Calculated properties

a-In–Ga–Zn–O with cation ratio In:Ga:Zn = 4:2:3, O atom (neighbours Ga at 1.93 Å (which has 5 O), In at 2.12 Å (6 O), In at 2.27 Å (5 O), Zn at 2.31 Å (4 O); 2.5 Å from the defect) at an O vacancy with one H 2.8 Å away (charge -1; as H on metal; the missing O was bonded to 3 In; the metals nearest to the vacant site are In at 1.9 Å, In at 2.0 Å, In at 2.5 Å, In at 3.1 Å and In at 3.2 Å)
functional: r2SCAN ΔSCF
remark: not checked against measurements; a learned potential made the glass; metals trap two of the electrons, and in HSE06 such forms are almost never as stable as charge +1; without the cell's charged background, about 0.2 eV higher per unit of positive charge
O 1s binding energy relative to the average for oxygen in the defect-free film: -0.50 eV